Calculations on NaCu3Se2 (C2/m) (temperature: 300, doping: 18) with scattering in proportion to the density of states in r2SCAN with spin-orbit coupling yield a Seebeck coefficient with 10¹⁸ electrons per cm³ at 300 K, with scattering in proportion to the density of states of -160 μV/K and a Seebeck coefficient with 10¹⁸ holes per cm³ at 300 K, with scattering in proportion to the density of states of -218 μV/K.